First-principles data

Within r²SCAN with a full core hole, an O atom (neighbours Ga at 1.94 Å (which has 5 O), In at 2.28 Å (6 O), In at 2.33 Å (5 O), Zn at 2.34 Å (5 O), In at 2.43 Å (6 O)) in amorphous InGaZnO4 (defect-free, quenched sample 6, 1 eV broadening, energy scale calibrated to ZnO's measured peak) (remark: not checked against measurements; a learned potential made the glass) is found to have an O K-edge absorption cross section at the 1st of 3 peaks of 1.00 Mb, a σ_abs at O K-edge peak 2 of 3 of 0.97 Mb and a maximum cross-section of the 3rd of 3 peaks in the O K-edge absorption spectrum of 0.97 Mb.
A W atom (in C5O5W; bonded to 5 C, and to Si of the surface) of reacted W(CO)6 (split into C5O5W (on Si) and CO (on Si)) on bare Si(100), with buckled dimers (p(2×2)) (coverage 0.85 per nm²) was studied in r²SCAN+rVV10 (remark: other products may be lower), where its minimum W–C bond length equals 1.95 Å, its longest W–C bond length equals 2.08 Å, its adsorbate–substrate bond distance d(W–Si) equals 2.64 Å and its Δz above the uppermost heavy atom of the adsorbate-free surface equals 2.2 Å.
[001](110) slip in cobalt aluminide (CoAl) (Pm-3m, cubic) (under 2% compressive biaxial strain in the plane) was studied in PBEsol on r²SCAN geometries (remark: not checked against measurements), where its unstable SFE with out-of-plane relaxation only equals 2018 mJ/m².
Ir(Hf) in monoclinic hafnium oxide (P21/c, monoclinic) (net spin 0 μB at charge -5 and 1 μB at charge -6, in a metastable form at charge -5) was studied in HSE06 (remark: the same atoms are lower as another defect; an unsure charge correction; such values missed their lab check), where its Franck–Condon energy E_FC in final charge state -5, from the ground-state geometry of initial charge state -6 equals 1.39 eV, its Huang-Rhys parameter for charge state -5, from the relaxed geometry of charge state -6 equals 47, its energy of the effective phonon mode at charge -5, 1D configuration coordinate for the -5/-6 transition equals 25 meV and its energy of the effective phonon mode at charge -6, 1D configuration coordinate for the -5/-6 transition equals 20 meV.
Within B3LYP-D4/C-PCM, the third transition state in the aqueous cleavage of the Si-N bond of Si(OSi(OH)3)(OH)2-NHSiH3 (a cluster model of nitride with silica on it) by F⁻ (3 further explicit waters, etchant at 1 mol/L, associative path; at this point: Si-N breaks) is found to have a Si–N distance to the leaving group of 2.417 Å and an imag. freq. (abs. value) of 184 cm-1.
Within rev-vdW-DF2, Al/Ir-terminated IrAl(110) with adsorbed AlClF (remark: this method missed its lab check) is found to have a formation energy (reference phases: Al(s), HCl(g), HF(g), H2(g)) of -4.40 eV.
Co/Si-terminated CoSi(100) with adsorbed CH3NCH2 was studied in RPBE//rev-vdW-DF2 (remark: the same calculation in rev-vdW-DF2 missed its lab check), where its E_ad (negative = bound) equals -0.90 eV and its E_form (ref. CH4(g), NH3(g), H2(g)) equals 2.42 eV.
Within r2SCAN, the Σ7 (21-30)[0001] symmetric tilt grain boundary in hcp Ti (remark: r2SCAN puts another bulk phase lower; a lower structure may exist; may depend on the cell's size; the boundary is a wide layer) is found to have a distance from the centre of the largest interstitial void to the nearest atomic nucleus of 2.02 Å.
Within r2SCAN, interstitial H in amorphous In-Ga-Zn oxide (In:Ga:Zn = 10:1:1) (charge -1, with H bonded to In at 1.85 Å, In at 2.28 Å, and 2.57 Å from the nearest O) (remark: a learned potential made the glass; this method's wavenumbers just missed their lab check) is found to have an ω_max of H (harmonic) of 1333 cm-1 and a Bader atomic charge of H of -0.45 e.
Off-center substitutional Cl at the Al site in Pd2Al3 (P-3m1, trigonal) (the 1a Al site) was studied in RPBE + defect scattering theory (remark: not checked against measurements), where its Δρ_0,avg/c in the dilute limit equals 22.6 μΩ cm per at.%.
Within r2SCAN, 4H-SiC (P63mc) doped with gallium to 1.0×10²¹ cm⁻³ (2.08% of the silicon sites) (periodic array of neutral dopants, site beside 4 C (hexagonal), at the undoped r2SCAN lattice, site symmetry 3m, no spin-orbit coupling) (remark: not checked against measurements; another form is close in energy, and other methods may prefer it) is found to have a number of free holes per dopant atom of 1.
Within r2SCAN, an O atom (bonded to 2 In and 2 Zn; 3.81 Å from the defect) at an O vacancy (charge 0; the missing O was bonded to 2 In and 2 Zn; nearest metals Zn at 1.6 Å, In at 2.0 Å, Zn at 2.2 Å, In at 2.6 Å and Zn at 2.7 Å) in In-Zn-O in the amorphous phase (In:Zn at. ratio 1:3) (remark: such values missed their lab check; a learned potential made the glass; it may ionize in a larger cell) is found to have a ¹⁷O quadrupole coupling constant (C_Q) of 2.07 MHz and a quadrupolar asymmetry of 0.34.
the reaction of adsorbed cyclo[C(CHCH)CCCHCH] with adsorbed O to adsorbed cyclo[C(CHC)CCCHCH] and OH on Ru(10-15) was studied in harmonic transition-state theory on RPBE//rev-vdW-DF2, where its base-10 logarithm of the per-site forward rate constant in s⁻¹ at 200 °C and unit coverages equals -0.9, its base-10 logarithm of the per-site forward rate constant in s⁻¹ at 300 °C and unit coverages equals 1.6, its base-10 logarithm of the per-site forward rate constant in s⁻¹ at 400 °C and unit coverages equals 3.4 and its log10(k_rev/s⁻¹) at 300 °C, per site at unit coverages equals 1.1.
Within r2SCAN, the (11-20) twin GB in TaN (WC prototype) (remark: not checked against measurements) is found to have a grain boundary formation energy of 0.938 J m⁻² and a V_exc per unit area of 0.11 Å.
F on O's site next to Ge on Zr's site in monoclinic ZrO2 (P21/c) (charge +1, on the O site with 3 Zr at 2.05 to 2.16 Å, atom: F with 2 Zr at 2.20 to 2.27 Å, 1 Ge at 2.39 Å and 5 O at 2.60 to 2.80 Å, part of the defect) was studied in r²SCAN ΔSCF (remark: such values missed their lab check, which had only other elements), where its F 1s binding energy minus that of fluorine substituting for oxygen in charge state +1 equals -0.91 eV, its initial-state F 1s binding-energy shift with respect to the F_O defect with charge +1 equals -0.70 eV and its final-state relaxation contribution to the F 1s BE shift (reference: F on the O sublattice at charge +1) equals -0.21 eV.
Within RPBE on r²SCAN+rVV10 geometries, Sc single atom on suspended monolayer h-BN with a single V_N defect (remark: the same calculation in r2SCAN+rVV10 missed its lab check) is found to have a saddle-point energy for permeation relative to the free atom of 1.00 eV and an E_TS for penetration vs. adatom on the pristine sheet of 0.93 eV.